Computed values

At the HSE06 hybrid DFT level, SrRh2Zn(11-20) (R-3m, #166) (10.9 Å thick) (remark: doubtful: it includes the strain energy of another functional's geometry) shows a surface energy of 1.16 J/m2.